{"formula": "CsNa2I3 (cesium sodium iodide)", "sg": "P-3m1, trigonal", "xc": "DFT-r2SCAN", "formation energy [eV/atom]": -1.7}
{"formula": "Fe2PtPd intermetallic", "sg": "P4/mmm, tetragonal", "case": "+0.8% equibiaxial strain in (001)", "xc": "SevenNet-l3i5 (machine-learned potential)", "volume [Å³/atom]": 14}